Computed values

Within r²SCAN+D3(BJ), C10H4Br4N2 in Cc, no. 9 (at 6 GPa) (remark: without LO-TO splitting) is found to have a top zone-centre optical mode of 3274 1/cm. Nb3MnO6 in P6322 was studied in MACE-MPA-0 (machine-learned potential) (remark: without LO-TO splitting), where its top zone-centre optical mode equals 570 1/cm.